{"formula": "monoclinic zirconium dioxide", "case": "F-Nb pair (FO–NbZr), charge +1, spin 1/2, on the O site with 3 Zr at a mean 2.09 Å, about C1 symmetry, nucleus: Zr with 7 O at 2.05 to 2.29 Å, 3.37 Å from the atom with the most spin", "xc": "DD-PBE0 on HSE06 geometries", "remark": "hardly checked against measurements for such a metal; the isotropic part is numerically unsure by about 3 MHz; the isotropic part lacks core polarization", "isotropic hyperfine parameter a for zirconium-91 [MHz]": -7.31}